Calculated properties

Compound & System & Functional & Remark & Surface stress component parallel to the 7.17 Å lattice vector (positive = tensile) [N/m] & Diagonal component of the surface stress tensor perpendicular to the 7.17 Å lattice vector (tension taken as positive) [N/m] & Unsigned shear surface stress along the cell's 7.17 Å side [N/m] \\
\hline
isolated slab with 5 metal-atom layers built from bulk ferroelectric Pca21 ZrO2 in the (111) orientation & [001] polar axis, oxygen replaced with nitrogen on the positive face and with fluorine on the negative, 1 per face per 46 Å² cell & r2SCAN+rVV10 & not checked against measurements & 3.57 & 3.07 & 0.25 \\